r2SCAN gives the (0001) surface of V3S4 (P63/m) (ending in V3S4 over V3S4) a moment within spheres of topmost atoms (V) of 1.48 μB. r2SCAN predicts that cubic GaV$_4$S$_8$ (100) (terminated by 4 S, with 2 V beneath) has a moment within spheres of topmost atoms (V) of 0.82 μB. r2SCAN+rVV10 predicts that C$_{10}$H$_{12}$Co$_2$N$_2$O$_{10}$ (010) (#14) (terminated by a half-occupied layer of H, with a half-occupied layer of CN, a half-occupied layer of CH, a half-occupied layer of CH, H, a half-occupied layer of CN, H, C, O, O, a half-occupied layer of H and C beneath) has a moment within spheres of topmost atoms (Co) of 2.55 μB. r2SCAN predicts that TiW (111) (#227) (Ti-terminated, with W beneath) has a moment within spheres of topmost atoms (Ti) of 1.10 μB. r2SCAN gives tau-Nb$_2$Co$_{21}$B$_6$ (100) (terminated by a half-occupied layer of Nb, with B beneath) a moment within spheres of topmost atoms (Co) of 1.83 μB. r2SCAN predicts that AgCrHfS$_4$ (110) (#74) (terminated by a half-occupied layer of Ag, with S beneath) has a moment within spheres of topmost atoms (Cr) of 2.71 μB. r2SCAN gives Gd$_2$Zn(SO$_4$)$_2$(TeO$_3$)$_2$ (011) (#2) (O-terminated, with a half-occupied layer of S$_2$O$_2$, O, O and Gd beneath) a moment within spheres of topmost atoms (Gd) of 6.84 μB. r2SCAN predicts that Sc$_5$MgCo$_4$ (101) (#123) (Co-terminated, with Sc and Co beneath) has a moment within spheres of topmost atoms (Co) of 1.90 μB and a moment within spheres of topmost atoms (Sc) of 0.13 μB. r2SCAN predicts that CuAlTeO$_6$ (100) (#102) (terminated by 3 O, with CuAlTe, pattern: 2 of 2 that end so beneath) has a moment within spheres of topmost atoms (Cu) of 0.15 μB. r2SCAN gives the (110) surface of Co2HfGa (Fm-3m) (ending in Co2HfGa over Co2HfGa) a moment within spheres of topmost atoms (Co) of 1.45 μB. r2SCAN+U gives calcite-type CrBO$_3$ (01$\bar{1}$8) (O-terminated, with CrBO beneath) a moment within spheres of topmost atoms (Cr) of 2.33 μB. r2SCAN+U predicts that beta-BiFeO$_3$ (110) (Bi-terminated, with a half-occupied layer of O, O and O beneath) has a moment within spheres of topmost atoms (Fe) of 3.70 μB.